DFT results

Calculations on O on Al(111) with PET-MAD (a learned potential) yield an oxygen adsorption energy (θ = 1/4 ML) of -5.42 eV, a differential Ead of O (θ from 1/4 to 1/2 ML) of -5.68 eV, a differential adsorption energy of oxygen on going from 1/2 to 1 monolayer of -6.06 eV and an O–surface stretching frequency at 1/4 ML of 395 1/cm.

Calculations on atomic oxygen on a +1% strained Mo(110) surface with r2SCAN (VASP, four layers) yield an oxygen adsorption energy (θ = 1/4 ML) of -4.46 eV, a differential Ead of O (θ from 1/4 to 1/2 ML) of -4.18 eV, a differential adsorption energy of oxygen on going from 1/2 to 1 monolayer of -3.63 eV, a work function shift at 1/4 ML coverage of -0.03 eV and an O–surface stretching frequency at 1/4 ML of 485 1/cm.

Calculations on atomic oxygen on a +4% strained Ag(111) surface with PET-MAD (a learned potential) yield an oxygen adsorption energy (θ = 1/4 ML) of -1.64 eV, a differential Ead of O (θ from 1/4 to 1/2 ML) of -0.499 eV, a differential adsorption energy of oxygen on going from 1/2 to 1 monolayer of 0.864 eV and an O–surface stretching frequency at 1/4 ML of 313 1/cm.

With r2SCAN (our DFT code), we obtain for adsorbed oxygen on a single-layer Pt skin on Au(111) (slab strained by +2%) an oxygen adsorption energy (θ = 1/4 ML) of -2.04 eV, a differential Ead of O (θ from 1/4 to 1/2 ML) of -1.36 eV, a differential adsorption energy of oxygen on going from 1/2 to 1 monolayer of 0.155 eV, a work function shift at 1/4 ML coverage of -0.03 eV and an O–surface stretching frequency at 1/4 ML of 382 1/cm.

With HSE06 (VASP), we obtain for atomic oxygen on a +5% strained Cu(111) surface an oxygen adsorption energy (θ = 1/4 ML) of -1.21 eV, a differential Ead of O (θ from 1/4 to 1/2 ML) of -0.178 eV, a differential adsorption energy of oxygen on going from 1/2 to 1 monolayer of 1.39 eV and a work function shift at 1/4 ML coverage of 1.03 eV.

Calculations on O on Ta(110) with r2SCAN (our DFT code) yield an oxygen adsorption energy (θ = 1/4 ML) of -5.38 eV, a differential Ead of O (θ from 1/4 to 1/2 ML) of -5.13 eV, a differential adsorption energy of oxygen on going from 1/2 to 1 monolayer of -4.21 eV and an O–surface stretching frequency at 1/4 ML of 495 1/cm.

Calculations on atomic oxygen on a -2.5% strained Sc(0001) surface with r2SCAN (our DFT code) yield an oxygen adsorption energy (θ = 1/4 ML) of -6.68 eV, a differential Ead of O (θ from 1/4 to 1/2 ML) of -6.71 eV, a differential adsorption energy of oxygen on going from 1/2 to 1 monolayer of -6.76 eV and a work function shift at 1/4 ML coverage of -0.02 eV.

Calculations on O/Ta(1 ML)/W/Mo(110) (ε = +2%) with r2SCAN (our DFT code) yield an oxygen adsorption energy (θ = 1/4 ML) of -5.18 eV and a work function shift at 1/4 ML coverage of -0.28 eV.